Simulation summary

When KHBr₂ (No. 140) is calculated with PET-MAD-S 1.6 (machine-learned potential) (remark: without LO-TO splitting), the highest optical phonon frequency at Γ is 805 cm^-1.
When Hf2PtNi (Amm2) is calculated with SevenNet-0 (machine-learned potential) (remark: without LO-TO splitting), the highest optical phonon frequency at Γ is 193 cm^-1.